Within HISS, Kr (space group Fm-3m, No. 225) (at 8 GPa) is found to have a calculated band gap of 9.90 eV. When Kr (solid, Fm-3m) at ambient pressure is measured, the band gap is 11.61 eV.
Ga2SeS (space group P-3m1) was studied in rev-vdW-DF2, where its calculated band gap equals 1.03 eV.